Formula	Space group	System	Method	Remark	Result
amorphous In-Zn oxide (In:Zn = 1:3)	-	nearest metal to an H on metal at an O vacancy holding two H (charge +2)	r2SCAN ΔSCF	not checked against measurements; a learned potential made the glass; without the cell's charged background, about 0.2 eV higher per unit of positive charge	core-level Zn 2p binding-energy shift (relative to its element's mean in the defect-free film, mean over 5 sites where that is Zn) 0.53 eV; core-level Zn 2p binding-energy shift (relative to its element's mean in the defect-free film, lowest of 5 sites where that is Zn) 0.25 eV; core-level Zn 2p binding-energy shift (relative to its element's mean in the defect-free film, highest of 5 sites where that is Zn) 0.91 eV
amorphous In-Zn-O with In:Zn = 1:2	-	Zn atom (neighbours O at 1.87, 1.90, 2.02 and 2.23 Å; nearest metal Zn at 2.86 Å; 2.55 Å from the defect) at an O vacancy (charge +2; the missing O was bonded to 1 In and 3 Zn; nearest metals Zn at 1.8 Å, In at 2.5 Å, Zn at 2.5 Å, Zn at 2.6 Å and In at 3.3 Å)	r2SCAN ΔSCF	not checked against measurements; a learned potential made the glass; includes a lasting rearrangement of the glass; without the cell's charged background, about 0.2 eV higher per unit of positive charge	core-level Zn 2p binding-energy shift (relative to its element's mean in the defect-free film) 0.37 eV
amorphous Ga-Zn oxide (Ga:Zn = 5:1)	-	Zn atom (neighbours O at 1.88, 1.91, 2.01 and 2.31 Å; nearest metal Ga at 2.89 Å; 2.7 Å from the defect) at interstitial H (charge +1; as a hydroxyl; nearest metals Ga at 2.4 Å, Ga at 2.4 Å, Ga at 2.6 Å, Zn at 2.7 Å and Zn at 3.1 Å)	HSE06 ΔSCF on r2SCAN geometries	not checked against measurements; a learned potential made the glass; without the cell's charged background, about 0.2 eV higher per unit of positive charge	core-level Zn 2p binding-energy shift (relative to its element's mean in the defect-free film) 0.68 eV
amorphous Ga-Zn-O with Ga:Zn = 1:5	-	Zn atom (neighbours O at 1.83, 1.95 and 1.95 Å; nearest metal Zn at 2.76 Å; 3.89 Å from the defect) at an O vacancy (charge +2; the missing O was bonded to 2 Ga and 1 Zn; nearest metals Zn at 2.3 Å, Ga at 2.9 Å, Ga at 2.9 Å, Zn at 3.0 Å and Zn at 3.2 Å)	HSE06 ΔSCF on r2SCAN geometries	not checked against measurements; a learned potential made the glass; includes a lasting rearrangement of the glass; without the cell's charged background, about 0.2 eV higher per unit of positive charge	core-level Zn 2p binding-energy shift (relative to its element's mean in the defect-free film) 0.72 eV
amorphous Ga-Zn oxide (Ga:Zn = 1:1)	-	Zn atom (neighbours O at 1.87, 1.94 and 1.96 Å; nearest metal Zn at 2.85 Å; 2.32 Å from the defect) at interstitial H (charge +1; as a hydroxyl; nearest metals Zn at 2.3 Å, Zn at 2.3 Å, Ga at 2.4 Å, Zn at 2.5 Å and Ga at 3.0 Å)	HSE06 ΔSCF on r2SCAN geometries	not checked against measurements; a learned potential made the glass; without the cell's charged background, about 0.2 eV higher per unit of positive charge	core-level Zn 2p binding-energy shift (relative to its element's mean in the defect-free film) 0.94 eV
a-Al2O3 on a-InGaZn4O7	-	Zn atom (bonded to 3 O at 1.97 to 2.08 Å and 1 Zn at 2.51 Å; 1.7 Å from the defect's centre; 2.2 Å into the amorphous InGaZn4O7 from the interface) at an O vacancy (charge 0; 1.4 Å into the amorphous InGaZn4O7 from the interface) in a stack	r2SCAN ΔSCF on HSE06 geometries	atoms' shifts narrowly missed their lab check; one small model of the interface	core-level Zn 2p binding-energy shift (relative to the same atom without the defect) 0.00 eV
wurtzite aluminum nitride	P63mc, #186	pair made of an O atom occupying a N lattice site and a Zn atom occupying an Al lattice site, charge 0, atom: Zn with 3 N at 1.96 to 1.98 Å and 1 O at 2.25 Å, part of the defect	HSE06 ΔSCF on r2SCAN geometries	such values missed their lab check, which had only other elements	core-level Zn 2p binding-energy shift (relative to Zn on Al's site at charge -1) 1.13 eV
amorphous In-Zn-O with In:Zn = 1:5	-	Zn atom (neighbours O at 1.91, 1.95, 1.98 and 2.02 Å; nearest metal Zn at 2.66 Å; 3.19 Å from the defect) at an O vacancy (charge +2; the missing O was bonded to 2 In and 2 Zn; nearest metals In at 2.2 Å, Zn at 2.2 Å, In at 2.4 Å, Zn at 2.5 Å and Zn at 3.2 Å)	r2SCAN ΔSCF	not checked against measurements; a learned potential made the glass; the structure isn't a minimum in HSE06; without the cell's charged background, about 0.2 eV higher per unit of positive charge	core-level Zn 2p binding-energy shift (relative to its element's mean in the defect-free film) 0.09 eV